Simulation summary

crystal & symmetry & method & volume [Å³/atom] \\
\hline
Ti$_3$WCo$_2$ & P4/mmm & r2SCAN meta-GGA & 13.9 \\
ZrBrClI$_2$ & C2 & rev-vdW-DF2 & 35.4 \\
Ti4NiCo & P4/mmm & DFT (PBEsol) & 13.9 \\
LaCuGe2 & Cmcm & PET-MAD-S 1.6 (machine-learned potential) & 20.0 \\
ordered Hf$_{0.75}$Zr$_{1.25}$Au$_2$In & Amm2 & DFT (PBEsol) & 19.7 \\
ordered TiS$_{1.5}$Te$_{0.5}$ & Pm & r2SCAN+D3(BJ) & 21.4 \\
Nb3ReSe8 & Cm & r2SCAN+D3(BJ) & 21.5 \\
Y4AlCl5 & C2/m & r2SCAN meta-GGA & 27.7 \\
FeTaNbS$_6$ & P1 & BEEF-vdW & 19.8 \\
silver metaborate & C2/c & rev-vdW-DF2 & 12.3 \\
CaRh$_2$GeP & I4mm & r2SCAN meta-GGA & 16.8 \\
YSiGeTaO$_8$ & I$\bar{4}$m2 & DFT (PBEsol) & 11.4 \\
ordered SrAl$_{0.5}$In$_{0.5}$ & Cm & PET-OMat-S (machine-learned potential) & 39.2 \\
TiW$_5$Al$_2$ & P$\bar{4}$m2 & HSE12s & 15.3 \\
NpCu$_2$Ge$_2$ & I4/mmm & DFT (PBEsol) & 16.3 \\
Ag$_8$CuSn$_2$ & C2/m & HSEsol & 17.3 \\